First-principles data

Within PBEsol, RhSn4 (space group P4/nbm) is found to have an electronic DOS in a window of about ±0.2 eV centered on the Fermi energy of 0.378 states/eV per atom, a Hill-averaged shear modulus GH of 31.36 GPa, a Young's modulus E in the Hill approximation of 82.55 GPa, an elastic modulus C11 of 119.7 GPa, an elastic modulus C12 of 57.17 GPa and an elastic modulus C13 of 59.79 GPa. A neutral sulfur-site vacancy (V(S)) (site 3 of 4) in Pt2SnNbS8 (space group C2/m) (24 atoms/cell) was studied in LDA, where its electronic DOS in a window of about ±0.4 eV centered on the Fermi energy equals 0.329 states/eV per atom. Within SevenNet-l3i5 (machine-learned potential), phosphorus substituting for sulfur (P(S)) (site 3 of 3) in ordered SnS0.75Se0.75Te0.5 (space group Pm) (1/6 substitution) (remark: doubtful: it includes the strain energy of another functional's geometry) is found to have a ΔE_sub of 1.03 eV. the (110) ordered Hf0.5Ti1.5CN surface (space group P4mm) (4.4 Å thick film) was studied in PBEsol, where its electronic DOS in a window of about ±0.2 eV centered on the Fermi energy equals 0.347 states/eV per atom. Within PBEsol, Ga6CuSr (space group P4/mmm) is found to have an electronic DOS in a window of about ±0.4 eV centered on the Fermi energy of 0.252 states/eV per atom. Within r²SCAN, cobalt substituting for nickel (Co(Ni)) in Cu3Ni (space group I4/mmm) (1/8 substitution) is found to have an electronic DOS in a window of about ±0.4 eV centered on the Fermi energy of 0.532 states/eV per atom, a spin polarization near EF of -3.88 % and a largest local spin magnetic moment μ_spin of 1.885 μB. Within r²SCAN, Mo2NbVO10 (space group P4mm) is found to have a unit cell dimension a of 6.860 Å and a length of lattice vector c of 4.064 Å. stibnite Sb2S3 (space group Pnma) was studied in r2SCAN+D3(BJ), where its E_f equals -0.38 eV atom⁻¹. In the lab, it shows a formation enthalpy of -36 kcal/mol (298 K). Within PBEsol, the (110) ordered W0.5Mo0.5Ge2 surface (space group P4/mmm) (7.0 Å thick film) is found to have an electronic DOS in a window of about ±0.2 eV centered on the Fermi energy of 0.758 states/eV per atom. Bismuth substituting for titanium (Bi(Ti)) (next to 2 C and 4 N) in HfTiCN (space group Pmm2) (1/8 substitution) was studied in HSEsol, where its electronic DOS in a window of about ±0.4 eV centered on the Fermi energy equals 0.173 states/eV per atom. A neutral Li-on-Nb antisite in LiNbTe2 (space group P63/mmc) (32-atom cell) was studied in PBEsol, where its calculated energy gap between occupied and unoccupied states equals 0.000 eV. Within LDA (VWN), WHfSiGe3 (space group C2) is found to have an electronic DOS in a window of about ±0.4 eV centered on the Fermi energy of 0.304 states/eV per atom.